Computed values

r²SCAN predicts that NbV5Sb2 (P-4m2) has a g(E<sub>F</sub>) of 0.40 per eV per atom. r²SCAN shifted to the HSE06 gap predicts that NaNpO2(OH)2 (P212121) has an E<sub>onset</sub> (direct absorption, α = 1/μm) of 3.97 eV, a computed E<sub>onset</sub> − E<sub>g</sub> of 0.04 eV, an E<sub>onset</sub> (direct absorption, α = 10/μm) of 4.03 eV, a direct-transition absorption coefficient α(589 nm) of 0.00 per μm and a theoretical maximum power conversion efficiency of a 0.5 μm thick solar cell from direct absorption of 0.0 %. r²SCAN+U predicts that F<sub>6</sub>Li<sub>2</sub>V (P4<sub>2</sub>/mnm) has a magnetic moment per atom of 0.11 μ_B/atom. r²SCAN gives CoYZn (C2/m) an EFG V<sub>zz</sub> (Zn) of -3.04 ×10²¹ V/m², an EFG asymmetry parameter η at the Zn site of 0.08, a Zn quadrupolar coupling magnitude of 8.97 MHz and a max. NQR freq. (Zn) of 2.69 MHz.